Simulation summary

compound	symmetry	method	result
Hf2TiN4	I-42d	r2SCAN	density 10.46 g/cm³; energy above competing phases 155 meV/atom; cohesive energy 6.89 eV/atom
orthorhombic FeGaGe	Fddd, No. 70	r2SCAN	bulk modulus 84 GPa